With PBE, we obtain for the (110) face of fergusonite yttrium orthoniobate (t_film = 14.4 Å) a surface energy of 1.00 J m-2.